Calculated properties

Calculations on an H atom (neighbours Ga at 1.56 Å (which has 3 O); nearest O at 2.45 and 2.49 Å) at an O vacancy holding two H (charge +1; as one H on metal and a hydroxyl; the missing O was bonded to 1 In and 2 Ga; nearest metals Ga at 2.0 Å, Ga at 2.2 Å, In at 2.3 Å, Zn at 2.9 Å and Zn at 3.0 Å) in amorphous-phase InGaZnO$_{4}$ with LAK on r2SCAN geometries (remark: a learned potential made the glass; it may ionize in a larger cell; this form is never the stable one in HSE06) yield a s-like net spin within the atom's PAW radius of 0.007 electrons.

Calculations on a Ga atom (neighbours O at 1.82, 1.83, 1.87 and 1.88 Å; nearest metal Ga at 2.90 Å; 4.58 Å from the defect) at an O vacancy holding one H (charge 0; as H on metal; the missing O was bonded to 4 Ga; nearest metals Ga at 1.6 Å, Ga at 2.0 Å, Ga at 2.2 Å, Ga at 2.2 Å and Ga at 3.3 Å) in amorphous-phase Ga$_{2}$O$_{3}$ with LAK on r2SCAN geometries (remark: a learned potential made the glass; it may ionize in a larger cell; this form is never the stable one in HSE06) yield a s-like net spin within the atom's PAW radius of 0.005 electrons, a p-orbital spin population in the atom's PAW sphere of 0.005 electrons and a d contribution to the atomic spin moment inside the PAW sphere of 0.001 electrons.